First-principles data

Compound; Symmetry; Theory; Formation energy [eV atom⁻¹]
rhombohedral Au3SbS3; R3c; r2SCAN; -0.18
rhombohedral Co18Ni14IrCu7; R3m; r2SCAN; 0.01